Computed values

- K3 O8 Tl3 Zr1 in #166: r2SCAN mean Bader charge on potassium atoms 0.84 e, mean Bader charge on thallium atoms 1.54 e, mean Bader charge on zirconium atoms 2.64 e, mean Bader charge on oxygen atoms -1.23 e
- Co1 Fe2 N1 Zn1 in #123: r2SCAN ε″ (interband, 3 eV) 12, ε″ (interband, 5 eV) 7.7